DFT results

Sr3P4 (Cc), Si substituting for P (8-fold site), 1 in 16 | r2SCAN meta-GGA | a: 5.873 angstrom | lattice parameter b: 17.45 angstrom | lattice constant c: 7.782 angstrom | average distance from the dopant site to its 2 nearest neighbors: 2.266 angstrom | ΔV/V (per-atom volumes): 0.984 %
monoclinic ordered Sn₀.₅Ge₀.₂₅Si₀.₂₅ (Cm, no. 8) | DFT (PBEsol) | density of states within about 0.2 eV of the Fermi energy: 0.399 states/eV per atom
orthorhombic Ba₂CaZr₃O₉ (Amm2, no. 38) | SevenNet-l3i5 (machine-learned potential) | ΔHf: -3.18 eV/atom
monoclinic ordered Ga₀.₈Al₀.₂Sb (Cm, no. 8), neutral antisite Al on the Ga sublattice (site 2 of 2), supercell of 30 atoms | HSE06@PBE | theoretical widest DOS gap near the Fermi level EF: 0.981 eV | theoretical energy gap between occupied and unoccupied states: 0.981 eV; vs observed: Ga0.8Al0.2Sb (alloy, F-43m): band gap 0.94 eV (300 K, cast ingot, p-type 8.6e17 to 2.8e18 cm-3, optical)
monoclinic ordered Sn₀.₂₅Ge₀.₂₅Si₀.₅O₂ (C2, no. 5) | DFT (PBEsol) | low-frequency dielectric constant: 5.2
rhombohedral ordered Cd₀.₄Zn₀.₆S₀.₆Se₀.₄ (R3m, no. 160) | DFT-LDA | directional harmonic mean hole mass ⟨1/mh*⟩⁻¹: 0.258 m₀
8H-carborundum (P6₃mc, no. 186), B substitutional on C (site 3 of 4), x_B = 12.5% | HSE06 hybrid DFT (remark: doubtful) | total spin moment ms of the cell: 0.222 μB | maximum local spin moment: 0.091 μB
orthorhombic Nb₂CN (Pmmn, no. 59), (001) surface, thickness t = 18.8 Å | DFT (PBE) | work function φ: 3.19 eV
cubic Ba₂CaMoO₆ (Fm3̄m, no. 225), (110) surface, thickness t = 11.8 Å | PW91 | E_vac − E_VBM: 4.69 eV
delta-Al₃Ni₂ (P3̄m1, no. 164) | DFT (PBE) | a: 4.042 angstrom | lattice constant c: 4.906 angstrom; vs observed: a = 4.04 Å (δ, hP5)
MoSSe (Imm2) | PBE+D3(BJ) | volume per atom: 18.5 Å³ per atom
trigonal NbMo₂ (P3̄m1, no. 164) | DFT (PBEsol) | density of states within about 0.4 eV of the Fermi energy: 0.593 states/eV per atom